Calculated properties

Cd3MgS3Se (P3m1, No. 156), (11-20) surface plane, slab thickness = 8.3 Å; r²SCAN; E_surf: 0.4 J m-2
Ir4Mo5Rh (P4/mmm, No. 123), (1 1 0) surface plane, slab thickness = 5.8 Å; PET-OMAD-S (machine-learned potential); E_surf: 3.3 J m-2
Fe4Pt3Ni (P4/mmm), (110) surface, 3.8 Å film; PBEsol+SOC; E_surf: 2.5 J m-2
CsH3Na2 (Immm, No. 71), (1 0 0) surface plane, slab thickness = 8.2 Å; BLYP+SOC (remark: doubtful: it includes the strain energy of another functional's geometry); E_surf: 0.2 J m-2
InNb5 (P4/mmm, No. 123), (1 1 0) surface plane, slab thickness = 9.6 Å; PET-OMAD-S (machine-learned potential); E_surf: 1.8 J m-2
Sr2CuO2ClBr (I4mm), (100) surface, 3.9 Å film; PBEsol; E_surf: 0.7 J m-2
Y5ZrSb6 (C2/m), (010) surface, 19.3 Å film; rev-vdW-DF2 (remark: doubtful: it includes the strain energy of another functional's geometry); E_surf: 1.2 J m-2
Fe5O8 (C2/m, No. 12), (1 0 0) surface plane, slab thickness = 9.5 Å; PBEsol; E_surf: 0.9 J m-2
SrMg2Ag (Cmcm), (001) surface, 16.9 Å film; PBEsol; E_surf: 0.8 J m-2
Bi3InTe6 (Cmc21, No. 36), (0 1 0) surface plane, slab thickness = 7.6 Å; revTPSS (remark: doubtful: it includes the strain energy of another functional's geometry); E_surf: 0.2 J m-2
CuRu4Ti5 (P4/m, No. 83), (1 1 0) surface plane, slab thickness = 14.4 Å; r²SCAN (remark: doubtful: the cells may differ in a second way, such as a distortion that only some of them made, so their differences needn't come from the stated change); E_surf: 2.9 J m-2
MgRh3V2 (P4/mmm, No. 123), (1 0 1) surface plane, slab thickness = 10.9 Å; SG4 (remark: doubtful: it includes the strain energy of another functional's geometry); E_surf: 2.3 J m-2